Computed values

1. cristobalite-like GeSe2 in I-42d, Co on Ge's site: r²SCAN+rVV10 distance from the Co atom to its nearest neighbour, Se (charge -2) 2.37 Å, displacement of the Co atom from the lattice site (charge -2) 0.01 Å